DFT results

Ag2 Mg1 Sn1 Te4 (I-42m)
functional: r2SCAN+rVV10
modulus of elasticity in shear: 12.2 GPa
tensile modulus: 33.3 GPa
transverse contraction ratio: 0.37
crystal density: 5.46 g/cm^3
bulk modulus B: 42.8 GPa
universal anisotropy: 1.1

Na2 Ni5 O10 (P-1)
functional: r2SCAN+U
hole eff. mass (4° from [111]): 6.5 m_e
hole effective mass mh* at 17° from [100]: 25 m_e